First-principles data

P on Hf's site in monoclinic HfO2 (P21/c) (net spin 0 μB at charge +1 and 1 μB at charge 0, in a metastable form at charge +1) was studied in r2SCAN (remark: one charge is never the lowest (negative U); the carrier changes its orbital on the way; one vibration describes it poorly; the host also self-traps holes; such barriers missed their lab check, and real ones can be far lower), where its classical capture barrier from the configuration-coordinate curves (hole capture at charge 0) equals 0.00 eV.